formula & space group & functional & remark & energy of mixing from Cu and Ru in the Fm-3m structure [meV/atom] \\
\hline
RuCu & P4/mmm, no. 123 & r²SCAN & doubtful: it includes the strain energy of another functional's geometry & 319.1 \\